Computed values

Ni2AlSi3 in No. 20 was studied in HSEsol+SOC, where its calculated band gap equals 0.00 eV.
Within PBEsol, the (001) surface of Ca3InGa in Cmcm (7.9 Å film) is found to have a calculated band gap of 0.00 eV.
The (10-10) facet of Au5CuSn6 in No. 162 (12.9 Å thick film) was studied in r²SCAN+SOC, where its calculated band gap equals 0.00 eV.
Within HSE03, the (010) facet of ZrVS4 in No. 7 (18.1 Å thick film) is found to have a calculated band gap of 0.37 eV.
Within HSE06, the (110) facet of zinc-blende BeO (10.8 Å thick film) is found to have a calculated band gap of 7.40 eV. Experimentally, bulk BeO (P63mc) has a band gap of 10.6 eV.
Within HSE06, Ca2AlBiO6 in P21/c is found to have a calculated band gap of 3.39 eV.
Within HSE06, the (010) facet of Ba3Pd2Cu2 in No. 12 (10.9 Å thick film) is found to have a calculated band gap of 0.00 eV.
MgYPd5P2 in No. 123 was studied in HSE06, where its calculated band gap equals 0.00 eV.
A (11-20)-oriented film of Co2Ni7 (~8 Å thick ({211} of the parent cubic lattice), outermost Ni replaced by Cu) was studied in HSE06, where its calculated band gap equals 0.00 eV.
SrMg3ZnO5 in No. 8 was studied in PBEsol, where its calculated band gap equals 2.57 eV.
The (001) facet of PtSeTe in No. 11 (13.6 Å thick film) was studied in HSE06, where its calculated band gap equals 0.00 eV.
Within HSE06, a (001)-oriented film of IrRh2 (approximately 11 Å thick, with Cu on the outermost Ir sites) is found to have a calculated band gap of 0.00 eV.